CaPb$_{3}$F$_{8}$ (Pm$\bar{3}$m); hybrid DFT (HSE06); calculated lowest direct bandgap: 5.77 eV
Li$_{2}$PdAl (F$\bar{4}$3m); DFT-PBEsol; logarithmic average phonon frequency ω$_{log}$: 18.3 meV; clean-limit London penetration depth: 31 nm; intrinsic coherence length ξ$_{0}$: 7687 nm; λ⟨ω²⟩: 264 meV²